Calculated properties

Formula, Symmetry, System, Theory, Result
silver tetrachloroaurate (AgAuCl4), #15, ε_biax = +2% in the (001) plane, r2SCAN+D3(BJ), E_strain 0.883 meV atom⁻¹; mean in-plane normal stress in the tension-positive convention 0.273 GPa
Ta2WNb, #216, -, TPSS, volume per atom 17.3 Å³ per atom